Calculated properties

compound & space group & theory & mean Bader basin volume V$_{Bader}$ of Ti [Å³] & mean Bader basin volume V$_{Bader}$ of Pd [Å³] & mean Bader basin volume V$_{Bader}$ of Al [Å³] \\
\hline
Ti$_{3}$Pd$_{4}$Al & No. 51 & r²SCAN & 10.5 & 20.3 & 9.3 \\